Calculations on Hf6AlSiC4 (P-6m2) with GGA-PBEsol yield an electronic density of states near the Fermi level (within about 0.4 eV) of 0.258 states/eV per atom.
With GGA-PBE, we obtain for monoclinic Mo3NbN4 (C2/m) (+1% biaxial strain in the (010) plane, other dimensions held) an electronic density of states near the Fermi level (within about 0.4 eV) of 0.460 states/eV per atom, a strain energy per atom of 5.295 meV per atom and an average in-plane stress (σxx + σyy)/2 (tensile > 0) of 8.060 GPa.
With r²SCAN, we obtain for monoclinic Ru5GeSi2 (P2/m) (-3% biaxial strain in the (100) plane) (remark: doubtful: the average over energy may be far from the value at the Fermi level itself, and can even change the other way) an electronic density of states near the Fermi level (within about 0.4 eV) of 0.665 states/eV per atom.
Calculations on trigonal Mo3W2NbC6 (P3m1) (+4.5% uniaxial strain along [11-20]) with GGA-PBE yield an electronic density of states near the Fermi level (within about 0.4 eV) of 0.296 states/eV per atom, a strain energy per atom of 28.88 meV per atom and a σ (uniaxial, tension positive) of 19.43 GPa.
With revTPSS, we obtain for trigonal ordered Si1.5Ge0.5C (P3m1) (remark: doubtful) an electronic density of states near the Fermi level (within about 0.4 eV) of 0.146 states/eV per atom.
With GGA-PBEsol, we obtain for trigonal Co8Nb2MoTi (P3m1) an electronic density of states near the Fermi level (within about 0.4 eV) of 1.506 states/eV per atom, a near-EF spin polarization of -3.93 % and a largest local magnetic moment (spin contribution) of 0.579 μB.
Calculations on orthorhombic Ni2Co2Ti3Si5 (Pmm2) (+1% biaxial strain in the (001) plane) with r²SCAN yield an electronic density of states near the Fermi level (within about 0.4 eV) of 0.394 states/eV per atom.
With GGA-PBE, we obtain for orthorhombic Co3RuSi8 (Cmmm) an electronic density of states near the Fermi level (within about 0.4 eV) of 0.397 states/eV per atom.
Calculations on orthorhombic V3TaO8 (Cmmm) with rev-vdW-DF2+U yield an electronic density of states near the Fermi level (within about 0.4 eV) of 0.365 states/eV per atom, a near-EF spin polarization of 100 % and a largest local magnetic moment (spin contribution) of 1.465 μB.
Calculations on monoclinic TaHfSe2Te2 (Cm) with PBE+D3(BJ) (remark: doubtful: the average over energy may be far from the value at the Fermi level itself, and can even change the other way) yield an electronic density of states near the Fermi level (within about 0.4 eV) of 0.478 states/eV per atom.
With GGA-PBEsol, we obtain for trigonal SnMgO2 (P3m1) an electronic density of states near the Fermi level (within about 0.4 eV) of 0.116 states/eV per atom.
Calculations on orthorhombic Sn4WTi (Fdd2) (+3% biaxial strain in the (001) plane) with GGA-PBEsol yield an electronic density of states near the Fermi level (within about 0.4 eV) of 0.602 states/eV per atom, a strain energy per atom of 22.88 meV per atom and an average in-plane stress (σxx + σyy)/2 (tensile > 0) of 5.657 GPa.
Calculations on trigonal CoRh (P-3m1) with GGA-PBEsol yield an electronic density of states near the Fermi level (within about 0.4 eV) of 1.253 states/eV per atom and a largest local magnetic moment (spin contribution) of 1.758 μB.
With PBE+D3(BJ), we obtain for W3NbS7Se (P3m1) an electronic density of states near the Fermi level (within about 0.4 eV) of 0.197 states/eV per atom.
Calculations on trigonal Al3In3N5P (P3m1) (+0.8% biaxial strain in the (0001) plane) with GGA-PBEsol yield an electronic density of states near the Fermi level (within about 0.4 eV) of 0.142 states/eV per atom and an average in-plane stress (σxx + σyy)/2 (tensile > 0) of 0.855 GPa.
With r²SCAN, we obtain for AuAg9In2 (Cmmm) (at 3 GPa) an electronic density of states near the Fermi level (within about 0.4 eV) of 0.273 states/eV per atom.